DFT-PBEsol run on MnFePdNi₉ (space group P4mm) finished: formation energy = -0.04 eV per atom
RPA@r2SCAN run on Ti2TaAl (space group P4/mmm) finished: formation energy = -0.20 eV per atom